Computed values

Compound; Space group; System; Functional; Remark; Electron effective mass m* [m_e]
CsKAs3; Fmmm; -; HSE06; doubtful; 0.51
wolframite-type MoMgO4; -; -; LDA; -; 1.52
Sr4Zn2As2BiSb; Cm; -; r²SCAN; -; 0.55
ordered Ba0.5Sr0.5SnF6; R-3m, rhombohedral; -; GGA-PBEsol; -; 0.58
MgPb2S2Se; P3m1; -; WC; -; 0.26
Cs2GeBr4ClI; I4mm, tetragonal; -; LDA; -; 0.32
NaBaSr3Ta3O12; R-3m; -; GGA-PBEsol; -; 0.73
CuKS; Pnma, orthorhombic; -; GGA-PBEsol; -; 0.50
Ga3Ir3Ti2HfCa3; Imm2, orthorhombic; -; HSE06; doubtful; 0.94
Ba4SbTe2Br; I4/mmm, tetragonal; -; GGA-PBEsol; doubtful; 0.34
ordered InGaSe2.5Te0.5; Cm, monoclinic; -; BEEF-vdW; doubtful: the gap is so narrow that the bands may be inverted; 0.10
K2BaCd2Te4; C2/m; -; r²SCAN; -; 0.23
CaFAt; P4/nmm, tetragonal; -; vdW-DF2; -; 0.25
Al3Sc6In2GaN12; P-1; -; GGA-PBEsol; doubtful; 0.47
In3Hg2Ag3Te4Se4; P2, monoclinic; -; HISS; -; 0.09
ordered BaSn0.5Ge0.5O3; P21, monoclinic; -; GGA-PBEsol; -; 0.43
Rb5H3Cl2; C2/m, monoclinic; -; vdW-DF-cx; -; 0.65
ordered W0.5Mo0.5S0.5Te1.25Se0.25; Cm, monoclinic; -; r2SCAN+D3(BJ); -; 0.66
ordered Al0.25In0.75S; Pm, monoclinic; -; r²SCAN; doubtful: it relaxed to a cell whose proportions differ from the given one's by over 8%; 0.47
C2N2H5Cl; Cmc21, orthorhombic; 2D sheet, 1L; r2SCAN+D3(BJ); -; 4.27
BiSbO4; I41/a, tetragonal; -; r²SCAN; -; 0.72
ordered Rb0.5K0.5C; Pnma, orthorhombic; -; rev-vdW-DF2; -; 1.32
Ga3In3P4Sb2; Cm, monoclinic; -; r²SCAN; -; 0.07
ordered K2.5Li0.5Sb; R-3m, rhombohedral; -; r²SCAN; -; 0.18
ordered BaN3Br0.5Cl0.5; Pm, monoclinic; -; PBEsol+D3; -; 0.98
Pb6S2Te3Se; Cm, monoclinic; -; HISS; doubtful; 0.18
ZrRb2Cl4Br2; I4/m, tetragonal; -; GAM; doubtful; 2.38
ordered W0.5Mo0.5S1.5Se0.5; C2/m, monoclinic; 2D sheet, 1L; SCAN+rVV10; -; 0.38
Zn6SiGe2O12; P1; -; GGA-PBEsol; -; 0.30
Cd2SnCaO4; Pmm2, orthorhombic; -; GGA-PBEsol; -; 0.53
In2KF7; Cmmm, orthorhombic; -; GGA-PBEsol; -; 0.47
ordered MgAs0.75P1.25; P1, triclinic; -; HSE06; -; 0.47